Computed values

CoRhAs (P6̄2m, No. 189), under 4 GPa pressure by GGA-PBEsol → relative volume change -1.859 %
Ca₂FeMoBi₄ (P4̄m2, No. 115), under 1.5 GPa pressure by GGA-PBE → relative volume change -2.973 %